DFT results

At the r2SCAN+rVV10 level, C12H15NO8S (P21) shows a number of electrons in occupied 2p states per C atom of 2.6, a C 2p-band center vs. VBM (occupied states) of -5.03 eV, a number of electrons in occupied 1s states per H atom of 0.7, a H 1s-band center vs. VBM (occupied states) of -4.89 eV, a number of electrons in occupied 2p states per O atom of 4.5 and an O 2p-band center vs. VBM (occupied states) of -3.44 eV.

According to r2SCAN, intermetallic FeRh<sub>2</sub>Cu (Fm-3m, #225) has a number of electrons in occupied 3d states per Fe atom of 6.4, a band center ε_3d − E<sub>F</sub> of occupied Fe states of -3.59 eV, a number of electrons in occupied 4d states per Rh atom of 8.4, a band center ε_4d − E<sub>F</sub> of occupied Rh states of -2.54 eV, a number of electrons in occupied 3d states per Cu atom of 9.7 and a band center ε_3d − E<sub>F</sub> of occupied Cu states of -2.43 eV.

According to r2SCAN+rVV10, C<sub>7</sub>H<sub>9</sub>LiO<sub>9</sub>S (P-1, #2) has a number of electrons in occupied 1s states per H atom of 0.4, a H 1s-band center vs. VBM (occupied states) of -7.77 eV, a number of electrons in occupied 2p states per C atom of 2.4, a C 2p-band center vs. VBM (occupied states) of -5.51 eV, a number of electrons in occupied 2p states per O atom of 4.8 and an O 2p-band center vs. VBM (occupied states) of -4.98 eV.

According to r2SCAN+U, BaCo<sub>2</sub>O<sub>7</sub>Si<sub>2</sub> (C2/c, #15) has a number of electrons in occupied 5p states per Ba atom of 5.9, a Ba 5p-band center vs. VBM (occupied states) of -11.19 eV, a number of electrons in occupied 3d states per Co atom of 7.2, a Co 3d-band center vs. VBM (occupied states) of -2.52 eV, a number of electrons in occupied 3p states per Si atom of 0.9 and a Si 3p-band center vs. VBM (occupied states) of -5.00 eV.

At the r2SCAN level, intermetallic SrZn<sub>2</sub>GaSn (I4mm, #107) shows a number of electrons in occupied 5s states per Sn atom of 1.6, a band center ε_5s − E<sub>F</sub> of occupied Sn states of -7.65 eV, a number of electrons in occupied 5p states per Sn atom of 3.8 and a band center ε_5p − E<sub>F</sub> of occupied Sn states of -2.58 eV.

At the r2SCAN level, Hf2Zr4Ga3C3 (C2/c) shows a number of electrons in occupied 5d states per Hf atom of 2.9, a number of electrons in occupied 4d states per Zr atom of 2.9, a band center ε_4d − E<sub>F</sub> of occupied Zr states of -2.43 eV, a number of electrons in occupied 4s states per Ga atom of 1.2, a band center ε_4s − E<sub>F</sub> of occupied Ga states of -5.74 eV and a number of electrons in occupied 4p states per Ga atom of 2.2.

According to r2SCAN, intermetallic Pd<sub>3</sub>Ag<sub>4</sub>Bi (I4/mmm, #139) has a number of electrons in occupied 4d states per Pd atom of 9.5, a band center ε_4d − E<sub>F</sub> of occupied Pd states of -2.25 eV, a number of electrons in occupied 4d states per Ag atom of 9.8, a band center ε_4d − E<sub>F</sub> of occupied Ag states of -4.61 eV, a number of electrons in occupied 6s states per Bi atom of 1.8 and a band center ε_6s − E<sub>F</sub> of occupied Bi states of -11.11 eV.

According to r2SCAN+U, Li2Ba3UO6 (C2/m) has a number of electrons in occupied 5p states per Ba atom of 5.9, a band center ε_5p − E<sub>F</sub> of occupied Ba states of -14.02 eV, a number of electrons in occupied 6d states per U atom of 1.6, a band center ε_6d − E<sub>F</sub> of occupied U states of -5.19 eV, a number of electrons in occupied 5f states per U atom of 2.6 and a band center ε_5f − E<sub>F</sub> of occupied U states of -2.94 eV.

At the r2SCAN level, Ti3Rh2Ir (P4/mmm) shows a number of electrons in occupied 3d states per Ti atom of 2.8, a band center ε_3d − E<sub>F</sub> of occupied Ti states of -2.69 eV, a number of electrons in occupied 4d states per Rh atom of 8.3, a band center ε_4d − E<sub>F</sub> of occupied Rh states of -3.38 eV, a number of electrons in occupied 5d states per Ir atom of 7.9 and a band center ε_5d − E<sub>F</sub> of occupied Ir states of -3.88 eV.

At the r2SCAN+rVV10 level, niobium(III) bromide (P-1, #2) shows a number of electrons in occupied 4d states per Nb atom of 3.9, a Nb 4d-band center vs. VBM (occupied states) of -3.19 eV, a number of electrons in occupied 4p states per Br atom of 5.2 and a Br 4p-band center vs. VBM (occupied states) of -4.09 eV.

At the r2SCAN level, intermetallic Mg<sub>2</sub>TiRh<sub>4</sub>Ga (P4/mmm, #123) shows a number of electrons in occupied 3d states per Ti atom of 2.7, a band center ε_3d − E<sub>F</sub> of occupied Ti states of -2.70 eV, a number of electrons in occupied 4d states per Rh atom of 8.6, a band center ε_4d − E<sub>F</sub> of occupied Rh states of -2.64 eV, a number of electrons in occupied 4s states per Ga atom of 1.2 and a band center ε_4s − E<sub>F</sub> of occupied Ga states of -7.29 eV.

At the r2SCAN level, intermetallic Sc<sub>6</sub>Fe<sub>2</sub>Al (Immm, #71) shows a number of electrons in occupied 3d states per Sc atom of 1.8, a band center ε_3d − E<sub>F</sub> of occupied Sc states of -1.31 eV, a number of electrons in occupied 3d states per Fe atom of 6.9, a band center ε_3d − E<sub>F</sub> of occupied Fe states of -2.31 eV, a number of electrons in occupied 3p states per Al atom of 2.9 and a band center ε_3p − E<sub>F</sub> of occupied Al states of -1.83 eV.